{"compound": "orthorhombic SnGeO4", "space_group": "Pmn2_1", "method": "PBE", "a-axis lattice constant [Å]": 3.082, "b-axis lattice constant [Å]": 9.330, "lattice parameter c [Å]": 4.631}
{"compound": "rhombohedral BiSbSeTe2", "space_group": "R3m", "system": "2D sheet, 3 layers", "method": "PBE+D3(BJ)", "mean nearest-neighbour distance [Å]": 3.010, "vertical height h between the lowest and highest atoms [Å]": 26.87, "average layer spacing d_avg [Å]": 9.865}